{"formula": "BiSbSeTe₂", "sg": "Pm, #6", "xc": "r²SCAN+D3(BJ)", "theoretical band gap [eV]": 0.22}
{"formula": "Sc₃In₂AlN₆", "sg": "P2/m, #10", "xc": "DFT (LDA)", "theoretical band gap [eV]": 0.87}
{"formula": "Na3Ag2Cl5", "sg": "Immm", "case": "(010) surface, 11.0 Å film", "xc": "DFT-PBE", "theoretical band gap [eV]": 2.16}
{"formula": "Ge₂Sb₂S₅", "sg": "P3̄m1, #164", "xc": "HSE06@PBE", "theoretical band gap [eV]": 0.70}